{"formula": "Rb2PaSb2S6", "sg": "No. 12", "xc": "r2SCAN+rVV10", "magnetisation [T]": 0.036}
{"formula": "MgCr2Se4", "sg": "No. 227", "xc": "r2SCAN meta-GGA", "gap slope with pressure [meV/GPa]": 27.3, "theoretical gap slope with log volume [eV]": -1.96, "theoretical least direct gap slope with log volume [eV]": -1.63, "log moment slope with log volume": 0.45, "hydrostatic bulk modulus [GPa]": 71.7}
{"formula": "TlMnPdCl6", "sg": "No. 1", "xc": "r2SCAN+U+rVV10", "electron mass (at 6° from the normal to the ab plane) [m_e]": 1.8, "electron mass (at 6° from a) [m_e]": 6.7, "electron mass (at 7° from the normal to the ac plane) [m_e]": 40}
{"formula": "RaFeOsO6", "sg": "P312", "xc": "r2SCAN+U", "electrons per atom (filled shells, Fe 3d)": 5.6, "band centre from the valence band top (filled shells, Fe 3d) [eV]": -6.20, "electrons per atom (filled shells, Os 5d)": 4.8, "band centre from the valence band top (filled shells, Os 5d) [eV]": -6.12, "electrons per atom (filled shells, O 2p)": 4.9, "band centre from the valence band top (filled shells, O 2p) [eV]": -3.61}